{"compound": "the aqueous cleavage of the Ge-O bond of Ge(GeH3)(OH)2-OGeH3 (a cluster model of germanium's native oxide) by H3PO4", "system": "3 further explicit waters, etchant at 1 mol/L, associative path", "method": "ωB97M-V/SMD//B3LYP-D4", "remark": "this method missed its lab check", "Gibbs energy of activation at 25 °C taken as the largest increase from the reactants or any preceding minimum [kJ mol⁻¹]": 47.7, "log10 of the pseudo-first-order Eyring rate constant per bond in s⁻¹ at 25 °C and 1 mol/L etchant": 4.4, "log_10 of the second-order transition-state theory rate constant per bond in M⁻¹ s⁻¹ (25 °C, dilute limit)": 4.4}